DFT results

Hf3Te2 in I4/mmm, sheet, 1 layer by HISS -> calculated energy gap 0.00 eV
(100) orthorhombic Al2CuNi3 surface in #65, 6.9 Å thin film by r2SCAN -> calculated energy gap 0.00 eV
La2Fe2Al2C in C2/m by r2SCAN -> calculated energy gap 0.00 eV
Ag8Au, slab model of the (110) surface, film thickness ~12 Å, {100}-oriented with respect to the parent cubic axes by HSE06 -> calculated energy gap 0.00 eV
(100) tetragonal Hg5SeTe4 surface in #82, 20.3 Å thin film by PBEsol -> calculated energy gap 0.28 eV
rhombohedral GaPu2Zn3 in #166 by HSE06 -> calculated energy gap 0.00 eV
PtNi6Zn2 in C2/m, (100) surface, 15.1 Å film by HISS -> calculated energy gap 0.00 eV
monoclinic AlGa2Hf2W in #12 by PBEsol -> calculated energy gap 0.00 eV